First-principles data

Within PBEsol ΔSCF on r²SCAN+rVV10 geometries, a C atom (in a molecule with no bond to the surface; bonded to 3 H and C) of intact adsorbed BuNH2 on α-cristobalite SiO2 (101) with a trimethylsiloxy grafting density of 2.4 nm⁻² and a surface OH density of 2.4 nm⁻² (adsorption density 0.61 nm⁻²) (remark: not checked against measurements; one of several forms of this termination) is found to have a core-level C 1s binding-energy shift (relative to C bonded to 3 H and C in gaseous BuNH2) of -0.53 eV.
Within HSE06 ΔSCF on r²SCAN+rVV10 geometries, a C atom (in C6H18HfN3; bonded to 3 H and N; one of 6 alike) of reacted Hf(NMe2)4 (split into C6H18HfN3 (on Hf and O) and C2H7N (with H from the slab, with no bond to the surface)) on hydroxylated monoclinic HfO2 (-111) facet with 2.3 terminal OH and 2.3 μ-OH groups per nm² (adsorption density 0.76 nm⁻²) (remark: not checked against measurements; other products may be lower) is found to have a core-level shift of C 1s, referenced to C bonded to 3 H and N in isolated Hf(NMe2)4, mean of 8 such atoms of -0.28 eV.